Computed values

PBEsol gives MgNa2SnTe4 [I-4, tetragonal] a theoretical minimum direct band gap of 1.367 eV.
vdW-DF3-opt2 gives Hf2Pt2SSe7 [P3m1, trigonal] a theoretical energy gap of 0.00 eV.
PBEsol+DMFT gives MnPd [P4/mmm] (+3% biaxial strain in the (001) plane, other dimensions held) (remark: not the ground state) a theoretical energy gap of 0.00 eV.
r2SCAN+D3(BJ) gives Se2Br [C2/m] (on the lattice of Se2Cl) a B_0 of 38 GPa.
PET-MAD-S 1.6+D3(BJ) (machine-learned potential) gives Ga8S3Se5 [P3m1, trigonal] (+2% isotropic strain within the (0001) plane) a volume per atom of 23.9 A^3/atom.
MACE-MPA-0 (machine-learned potential) predicts that Mn3MoO6 [R-3, rhombohedral] has a volume per atom of 12.6 A^3/atom.
HSE06 gives CsKZn2As2 [P-3m1] a volume per atom of 29.3 A^3/atom.
optPBE-vdW gives Sc2IrCo [P4/mmm] (P4/mmm order with 67% unlike pairs) a theoretical energy gap of 0.00 eV.
MACE-MPA-0 (machine-learned potential) predicts that OsTa3 [Pm-3n, cubic] (+1.5% [110] uniaxial strain, lateral dimensions fixed) has an E(ε) − E(0) of 4.286 meV per atom and a longitudinal stress in uniaxial tension (+) or compression (−) of 5.220 GPa.
LMBJ predicts that Cu2HgSSe3Si [Cm, monoclinic] has a hole effective mass (harmonic mean over directions) of 0.457 m0.
r²SCAN gives LuO3Sc [R3m, rhombohedral] an E_f of -3.81 eV per atom.
PBEsol gives Pb2ZrSnO6 [Pm] a cell length a of 4.158 Å, a length of lattice vector b of 4.114 Å, a cell length c of 8.273 Å, a theoretical density of 8.455 g/cm³, a mean nearest-neighbour distance of 2.101 Å and a conventional-cell β of 91.01 degrees.